## cubic InAs(110) grown on chalcopyrite CuInTe$_{2}$(110)
r²SCAN+rVV10 with dielectric-dependent hybrid r²SCAN band edges results
remark: this method missed its lab check
conduction offset (film less substrate): -0.81 eV

## I-42d CuInSe2(110) on F-43m GaAs(110)
r²SCAN+rVV10 with HSE06 band edges results
remark: this method missed its lab check
conduction offset (film less substrate): -0.84 eV

## cubic InP(110) grown on zinc-blende AlSb(110)
HSE06 hybrid DFT results
remark: this method missed its lab check
conduction offset (film less substrate): -0.94 eV

## zinc-blende AlSb(110) grown on tetragonal CuGaTe$_{2}$(110)
r²SCAN+rVV10 results
remark: this method missed its lab check
conduction offset (film less substrate): 0.50 eV

## cubic GaAs(110) grown on cubic AlP(110)
r²SCAN+rVV10 with HSE06 band edges results
remark: this method missed its lab check
conduction offset (film less substrate): 0.24 eV

## zinc-blende BeTe(110) grown on cubic InP(110)
HSE06 hybrid DFT results
remark: this method missed its lab check
conduction offset (film less substrate): 1.13 eV

## cubic Si(110) grown on cubic ZnS(110)
HSE06 hybrid DFT results
remark: this method missed its lab check
conduction offset (film less substrate): -0.56 eV

## F-43m AlAs(110) on Fd-3m Ge(110)
r²SCAN+rVV10 with HSE06 band edges results
remark: this method missed its lab check
conduction offset (film less substrate): 0.02 eV
experimental value: the interface of Ge with AlAs: conduction band offset = 0.55 eV (AlAs's edge is the higher, 300 K)

## zinc-blende ZnTe(100) grown on cubic GaSb(100), lattice match 2
HSE06 hybrid DFT results
remark: this method missed its lab check
conduction offset (film less substrate): 0.88 eV
experimental value: the interface of GaSb with ZnTe: conduction band offset = 1.25 eV (in size, crystalline ZnTe on GaSb(110), photoemission)

## zinc-blende BeTe(100) grown on cubic AlAs(100), lattice match 2
r²SCAN+rVV10 with HSE06 band edges results
remark: this method missed its lab check
conduction offset (film less substrate): 1.08 eV

## F-43m ZnTe(100) on F-43m InAs(100), fit 3
r²SCAN+rVV10 with dielectric-dependent hybrid r²SCAN band edges results
remark: this method missed its lab check
conduction offset (film less substrate): 2.05 eV

## pyrite-type PtAs$_{2}$(100) grown on rhombohedral RbSmO$_{2}$(0001)
r²SCAN+rVV10 with HSE06 band edges results
remark: 4f levels left out
conduction offset (film less substrate): -3.92 eV